Computed values

aqueous cleavage of the Al-N bond of Al(OH)2(H2O)-NHAl(OH)2(H2O) (a cluster model of AlN) by NH2OH (by its O), 3 additional explicit water molecules, 1 M etchant, pathway in which the metal first binds the incoming group by r2SCAN-D4/SMD//B3LYP-D4 (remark: this method missed its lab check; includes the metal's uptake of water; the metal may hold too few waters; forms with a further bridge, which can be much lower, were left out) → Gibbs free energy of association of the separated reactants into the reactant complex at 25 °C -30.7 kJ/mol, Gibbs energy of activation Δ‡G for TS1 measured from the isolated reactants (formation of the Al-O bond, 25 °C) 6.4 kJ/mol, G_rel of the product complex (25 °C, reference: infinitely separated reactants) -72.7 kJ/mol
β-Si3N4(0001) with 6.0 NH2 and 6.0 NH per nm², band of the rock of NH2 bonded to Si (3 modes per cell) at the reacting site before the step N-H* + Ru(EtCp)(dmpd) → N-Ru(EtCp)* + Hdmpd (dmpd = 2,4-dimethylpentadienyl), 1.5 nm² cell by r2SCAN+rVV10 (remark: such values missed their lab check in r2SCAN+rVV10) → harmonic vibrational frequency (intensity-weighted average) 876 1/cm, harmonic wavenumber after deuteration (H → D) 697 1/cm
bare Si(111) 2×2 surface with Si adatoms, reaction SiF4(g) → SiF3* + F* (dissociative adsorption; SiF3 goes to the Si rest atom and F to the Si adatom) at an adatom and the nearest rest atom (bare Si and bare Si), in-plane supercell area of 1.54 nm² by r2SCAN+rVV10 (remark: this method missed its lab check on barriers) → E(TS) − E(adsorbed reactants) 0.25 eV, E(TS) − E(separated reactants) -0.03 eV, reverse barrier 1.71 eV, effective activation barrier E_eff (maximum height of any state above any preceding state) 0.25 eV
DMAS precursor on a clean InAs(110) surface, molecular adsorption, coverage 0.64 nm⁻² by ωB97M-V//r2SCAN+rVV10 (remark: the same calculation in r2SCAN+rVV10 missed its lab check) → adsorption energy (negative if bound) -1.13 eV
TaN(001)/a-HfO2/TaN(001) MIM structure with 4.8 added oxygen atoms per nm², added O atom (bonded to 1 Hf at 2.07 Å and 4 Ta at 2.16 to 2.64 Å; 0.9 Å outside the electrode's outer plane) at O on N's site (0.9 Å outside the electrode's outer plane) in a stack by LAK ΔSCF on r2SCAN geometries (remark: atoms' shifts narrowly missed their lab check; one small model of the interface; the stack has a lower, rebuilt form; the oxide's binding energies are probably too high) → O 1s XPS peak position in binding energy (E_F = 0, calibrated to one measured peak) 530.98 eV
θ-CuAl2(101) (Al/Cu termination) with an OH adlayer, in-plane cell area 1.41 nm² by rev-vdW-DF2 (remark: the surface itself rearranges; lies above a mixture of thinner and denser layers in rev-vdW-DF2) → Φ at 2.1 adsorbates per nm² 4.02 eV, Bader net charge per adsorbed species (mean) at 2.1/nm² -0.91 e, Φ at 4.3 adsorbates per nm² 3.90 eV, Bader net charge per adsorbed species (mean) at 4.3/nm² -0.92 e, Φ at 6.4 adsorbates per nm² 3.61 eV, Bader net charge per adsorbed species (mean) at 6.4/nm² -0.91 e
TiO2 in non-crystalline form, reaction Ti-O + H2S → Ti-SH + H-O of one molecule with one Ti-O bond, at a typical 2.17 Å bond making Ti–O–Ti angles of 102° and 112°, target Ti bonded to 6 O, leaving O to 3 Ti by r2SCAN on r2SCAN+rVV10 geometries (remark: barely checked against measurements; a learned potential made the glass; other bonds change too; probably about 0.2 eV too low, to judge by coupled cluster on molecules; the search is unsure in glasses with a metal; next to no barrier is left with zero-point energy; the attacked bond doesn't fully break) → E_a (from the molecule's lowest state next to the bond) 0.12 eV
diffusive transport of ruthenium along the Cu(111)/TiN(111) coincidence interface (TiN terminated by Ti), coincidence-site match of 4:3 surface cells, θ = 30°, TiN strain -2.4%, -2.4% by PBEsol (remark: the same calculation in r2SCAN missed its lab check; an idealized interface; may depend on the cell's width) → relative energy of the Ru interstitial or interstitialcy, referenced to the most stable Ru state there 3.33 eV
amorphous multicomponent oxide with In, Ga and Zn cations in a mole ratio of 1:2:1, Zn atom (bonded to 3 O and 1 H; to 4 O without the defect; 1.78 Å from the defect) at an O vacancy holding one H (charge +1; as H on metal; the missing O was bonded to 1 In, 1 Ga and 1 Zn; nearest metals Zn at 2.0 Å, Ga at 2.0 Å, In at 2.9 Å, Ga at 3.1 Å and Ga at 3.2 Å) by HSE06 on r2SCAN geometries (remark: such values missed their lab check; a learned potential made the glass) → ⁶⁷Zn quadrupole coupling C_Q (eQV_zz/h) 16.8 MHz
amorphous In-Ga-Zn oxide (In:Ga:Zn = 2:3:1), O atom (bonded to 1 In, 1 Ga and 2 Zn; 2.75 Å from the defect) at interstitial H (charge -1; as a hydroxyl; nearest metals Zn at 2.3 Å, Zn at 2.4 Å, Ga at 2.5 Å, Ga at 2.6 Å and Zn at 2.7 Å) by LAK on r2SCAN geometries (remark: such values missed their lab check; a learned potential made the glass; metals trap two of the electrons, and in HSE06 such forms are almost never as stable as charge +1) → ¹⁷O quadrupole coupling constant (C_Q) 2.30 MHz
amorphous multicomponent oxide with In, Ga and Zn cations in a mole ratio of 2:1:2, Ga atom (neighbours O at 1.84, 1.90, 1.93 and 1.98 Å; H at 1.89 Å; nearest metal Zn at 2.89 Å; 1.89 Å from the defect) at an O vacancy holding one H (charge 0; as H on metal; the missing O was bonded to 2 In and 1 Ga; nearest metals Ga at 1.6 Å, In at 1.7 Å, Ga at 3.3 Å, In at 3.4 Å and Zn at 3.5 Å) by HSE06 on r2SCAN geometries (remark: a learned potential made the glass; it may ionize in a larger cell; this form is never the stable one in HSE06) → s-channel spin population in the atom's projector augmented-wave sphere 0.002 electrons, α minus β p-electron population in the atom's PAW sphere 0.006 electrons, d spin density integrated over the atom's PAW sphere 0.004 electrons
an adatom of Au on free-standing monolayer BiOCl by HSE06 (remark: depends on the cell's size; the same atoms are lower as another defect; not checked against measurements) → binding energy of the free neutral atom to the sheet (positive if bound) 0.25 eV
bare rutile GeO2(110), ordered monolayer of C6H6O (R-OH → RO* + H*, R = phenyl, H* on a surface anion), 4.2 molecules per nm², 3 per cell by rev-vdW-DF2 (remark: this kind of calculation missed its lab check; sensitive to the slab's thickness; such changes were mostly too negative; protons moved, so the layer isn't quite the equation's product) → work function change upon coating (vacuum level shift, no band bending) -1.60 eV
otherwise H-covered Si(001)-2×1, reaction GeH3* + H* → GeH2* + H2(g) (elimination from an adsorbed fragment; the group's H leaves with the other site's H) at the two atoms of one dimer (Ge-GeH3 and Ge-H), 2.36 nm² cell by HSE06-D3(BJ)//r2SCAN+rVV10 with a ωB97M-V cluster correction (remark: not checked against measurements; the path ends above the lowest product, and the step's own rise may be far lower; the path's product lies well above the lowest) → effective energy barrier including the desorption step (largest climb from any state to any later state) 2.41 eV
O vacancy near the interface of ZrO2/SiO2 on the Si(001) substrate, d = 4.7 Å on the amorphous ZrO2 side of interface 3 (second SiO2/ZrO2 interface), coordinated by 3 Zr by HSE06 (remark: one site in one model) → net spin polarization N↑ − N↓ in charge state -1 1 μ_B, nearest Zr–Zr spacing across the vacancy for q = -1 3.34 Å, largest Hirshfeld-projected spin on any one atom, an Zr atom, charge state -1 0.41 μ_B
3C-SiC (space group F-43m), Co on C's site, charge +2, 1 unpaired electron, Co relaxed off the site, like an interstitial beside a vacancy, no free-carrier scattering by HSE06 (partly with r2SCAN force constants) + T-matrix and Boltzmann transport (remark: the same calculation in r2SCAN missed its lab check on dopants that give free carriers; the defect's scattering is probably a little low; leaves out scattering by the defect's spin or reorientation; may not be converged in the phonon mesh; from a small supercell, whose images affect the defect strongly; rough, as a distortion around the defect is nearly unstable) → lattice thermal conductivity (LTC) with 1 × 10^17 defects/cm^3 at T = 300 K 536 W m⁻¹ K⁻¹, κ_ph (T = 300 K, n_def = 1 × 10¹⁸ cm⁻³) 502 W m⁻¹ K⁻¹, κ_lat(300 K) at a defect concentration of 1×10¹⁹ cm⁻³ 354 W m⁻¹ K⁻¹, κ_latt(300 K) at a defect concentration of 1×10²⁰ cm⁻³ 143 W m⁻¹ K⁻¹